Computed values

compound & case & functional & remark & E$_{vac}$ − E$_{VBM}$ [eV] \\
\hline
ordered W$_{0.5}$Mo$_{0.5}$Te$_2$ & 2D form, +1.5% uniaxial strain along the shortest lattice vector & GGA-PBE & - & 4.82 \\
AlNbAs$_2$I$_2$ & 2D form & r²SCAN & doubtful & 5.96 \\
platinum disulfide & 2D form & HSE & - & 7.03 \\
indium monotelluride & 2D form & PW91 & - & 5.47 \\